When adjacent substitutional niobium (on the molybdenum site) and oxygen (on the tellurium site) in free-standing monolayer 2H-MoTe$_{2}$ is calculated with rev-vdW-DF2, the stable charge state at midgap Fermi level is -1 e.
We ran HSE06 on an adsorbed Al adatom on a free-standing single puckered layer of SnS (remark: a further charge may be stable) and found that its stable charge state at midgap Fermi level is 1 e, its upper limit of the stable charge-state range is 2 e and its lower end of the range of stable charges is -1 e.
When Cr on Mo's site beside an adatom of H in free-standing monolayer 2H-MoSe2 is calculated with HSE06 (remark: a charge is only barely stable), the stable charge state at midgap Fermi level is 0.00 e, the upper limit of the stable charge-state range is 1 e and the lower end of the range of stable charges is -1 e.
We ran HSE06 on substrate-free 1L 2H-WS$_{2}$ with one Ca adatom and found that its stable charge state at midgap Fermi level is 1 e, its upper limit of the stable charge-state range is 2 e and its lower end of the range of stable charges is 0.00 e.
We ran r²SCAN+rVV10 on one Ni adatom on the S-terminated face of free-standing Janus MoSSe monolayer (2H phase) and found that its stable charge state at midgap Fermi level is 0.00 e.
We ran dielectric-dependent range-separated hybrid r²SCAN on free-standing 2H-WSe$_{2}$ ML with Ni at one W site and an H atom adsorbed beside it and found that its stable charge state at midgap Fermi level is 0.00 e, its upper limit of the stable charge-state range is 1 e and its lower end of the range of stable charges is -1 e.
We ran r²SCAN+rVV10 on CO at the Se site of a free-standing CdI2-type (1T) PtSe$_{2}$ monolayer and found that its stable charge state at midgap Fermi level is 0.00 e.
We ran r²SCAN with HSE06 band edges on a P-for-O substitution (P$_{O}$) in LiNbO3-type lithium metatantalate (with the pure elements as reservoirs) (remark: an unsure finite-size correction; not checked against measurements) and found that its most stable charge state with the Fermi level at midgap is 7 e.